Calculated properties

1. trigonal Mo2Se6Ti [No. 156], neutral Se monovacancy (site 3 of 6), 36-site supercell, all Δμ = 0 relative to the elemental phases: r²SCAN (remark: doubtful: it includes the strain energy of another functional's geometry) defect formation energy 3.22 eV
2. orthorhombic Cs2Ga3 [No. 69], neutral F interstitial, supercell size: 30 atoms, chemical potential limit: Cs-rich: PBEsol defect formation energy -3.96 eV
3. monoclinic Ag5MgPd6 [No. 12], neutral Pd monovacancy (next to 6 Ag, 2 Mg and 4 Pd), 36-site supercell, all Δμ = 0 relative to the elemental phases: PET-MAD-S 1.6 (machine-learned potential) defect formation energy 1.01 eV
4. tetragonal Al2CoIr2MnTi2 [No. 115], neutral Ti monovacancy, 32-site supercell, all Δμ = 0 relative to the elemental phases: r²SCAN (remark: doubtful) defect formation energy 2.71 eV